First-principles data

We ran r²SCAN on ZnCoON (space group P4/nmm, No. 129) and found that its hole eff. mass (ab plane) is 0.88 m_e and its m*h,∥c is 17 m_e.
We ran r²SCAN+rVV10 on RbInGa₂Br₈ (space group P3̄, No. 147) and found that its hole eff. mass (ab plane) is 7.4 m_e and its m*h,∥c is 0.76 m_e.
When Rb₃BiPu₂O₉ (space group P3m1, No. 156) is calculated with r²SCAN, the hole eff. mass (ab plane) is 11 m_e and the m*h,∥c is 18 m_e.
We ran r²SCAN+rVV10 on InAl₂Br₈ (space group C2/m, No. 12) and found that its hole effective mass along the b axis is 5.0 m_e, its mh at 15° to [100] is 6.7 m_e and its mh* (15° from c*) is 44 m_e.
When MgSnTeO₆ (space group P3̄1c, No. 163) is calculated with r²SCAN, the hole eff. mass (ab plane) is 16 m_e and the m*h,∥c is 2.2 m_e.
We ran r²SCAN+U on FeSe₂O₅ (space group C2/c, No. 15) and found that its mh* (9° from c*) is 7.9 m_e and its mh at 9° to [100] is 12 m_e.
When NaWSbO6 (space group Imma) is calculated with r²SCAN, the hole effective mass along the b axis is 1.9 m_e, the m*h,∥c is 5.0 m_e and the effective mass of holes in the a direction is 8.1 m_e.
We ran r²SCAN on LaMoN₃ (space group P2₁/m, No. 11) and found that its m*h,∥c is 1.1 m_e, its hole effective mass along the b axis is 1.2 m_e and its hole effective mass along a* is 2.4 m_e.